| Compound | Symmetry | Functional | Remark | net spin moment [Bohr magnetons per atom] |
|---|---|---|---|---|
| orthorhombic UWC2 | Pnma | r2SCAN meta-GGA | - | 0.00 |
| cubic ErMg3 | Fm-3m | DFT (PBE) | 4f moments left out | 0.00 |
| orthorhombic BaSO4 | Pnma | HSE06 hybrid DFT | - | 0.00 |
| orthorhombic GaAlP2 | Pmc21 | r2SCANh | - | 0.00 |
| hexagonal TbAuGe | P63mc | r2SCAN meta-GGA | 4f moments left out | 0.00 |
| tetragonal La5Cu3O11 | P4/mmm | DFT (PBE) | - | 0.00 |
| orthorhombic Co3Ni2Rh | Amm2 | r2SCAN+rVV10 | - | 1.33 |
| K2Ni3F12 | P-4m2 | r2SCAN+U | the magnetic order is undecided | 0.17 |
| tetragonal SmSF | P4/nmm | r2SCAN meta-GGA | 4f moments left out | 0.00 |
| monoclinic KCN | P21/m | r2SCAN meta-GGA | - | 0.00 |
| RbMg8Se8Br | Imm2 | r2SCANh | - | 0.00 |
| K2Mo4O13 | P-1 | r2SCAN+rVV10 | - | 0.00 |
| hexagonal Li2Ba | P6/mmm | r2SCAN meta-GGA | - | 0.00 |
| Zr6NiSn2 | P-62m | r2SCAN meta-GGA | - | 0.00 |
| KNiCl3 | Imma | r2SCAN+rVV10 | - | 0.00 |
| hexagonal YFe3Ir2 | P6/mmm | DFT (PBE) | - | 0.00 |
| tetragonal Rb9Mn2Se4Cl5 | I4/mmm | r2SCAN+rVV10 | - | 0.00 |
| orthorhombic Sr3Fe2O5(OH)2 | Cmmm | r2SCAN+rVV10 | - | 0.00 |
| orthorhombic Os4Be2Si3 | Cmmm | DFT-LDA | - | 0.00 |
| Hf2BTe MAX phase | - | DFT (PBE) | - | 0.00 |
| tetragonal ScAlP2 | I-42d | r2SCANh | - | 0.00 |
| Na4SiO4 | P-421c | DFT (PBE) | - | 0.00 |
| MgCdS2 | Pmc21 | r2SCANh | - | 0.00 |
| orthorhombic BiScF6 | Imma | DFT (PBE) | - | 0.00 |